## non-crystalline SiO2 with 4.1 surface OH groups per square nanometer, reaction [C2H3O2]* + HfCp(OMe)3 → OMe* + [C2H3O2]Hf(C5H5)(OMe)2 (HfCp(OMe)3 = (cyclopentadienyl)trimethoxohafnium) at a full inhibitor layer of acetic acid (bound by AcOH + OH* → C2H3O2* + H2O; 3.4 per nm²), 1.45 nm² cell
r2SCAN+rVV10 results
remark: one patch of a glass that a learned potential made; the slab has a lower form
transition-state Bader charge of the reacting Si atom: 3.34 e
transition-state Bader charge of the reacting Hf atom: 2.52 e